With MACE-MPA-0 (machine-learned potential), we obtain for Hf2V2N3 in I4/mmm, No. 139 a VRH shear modulus G of 99.25 GPa, a Hill-averaged Young's modulus of 256.8 GPa, an elastic constant C11 of 449.1 GPa, an elastic constant C12 of 129.2 GPa, an elastic constant C13 of 125.9 GPa and an elastic constant C33 of 263.7 GPa. With PET-OMat-S (machine-learned potential), we obtain for ε-Fe2N-type divanadium carbide a VRH shear modulus G of 107.3 GPa, a Hill-averaged Young's modulus of 279.9 GPa, an elastic constant C11 of 376.6 GPa, an elastic constant C12 of 177.4 GPa, an elastic constant C13 of 162.2 GPa and an elastic constant C33 of 384.8 GPa.